Ru(0001) surface with a monolayer of hydrogen adsorbed at fcc hollow sites, N atom (in C12H31MoN4, which has no bond to the surface; bonded to 2 C and Mo) of reacted Mo(NtBu)2(NMe2)2 (turned into C12H31MoN4 (with H from the slab, with no bond to the surface)), coverage 0.63 per nm² by r²SCAN ΔSCF on r²SCAN+rVV10 geometries (remark: not checked against measurements; other products may be lower) -> initial-state part of the N 1s shift (relative to N bonded to 2 C and Mo in gaseous Mo(NtBu)2(NMe2)2, after adding the adsorbate-free surface's work function) 2.57 eV